r2SCAN run on rubidium cadmium oxide (Rb2Cd3O4) in C2/c finished: distance to the next valence band = 0.00 eV
r²SCAN+rVV10 run on sodium lithium lead chloride (NaLiPb2Cl6) in R3 finished: distance to the next valence band = 0.12 eV